Simulation summary

Task: estimate the HSE06 result for Sn$_{4}$CuAuPd (P2/m, no. 10).
Answer: calculated band gap 0.00 eV

Task: estimate the PBEsol result for Ni$_{12}$PtFeCo$_{4}$ (P$\bar{1}$, no. 2).
Answer: magnetic moment 0.97 Bohr magnetons per atom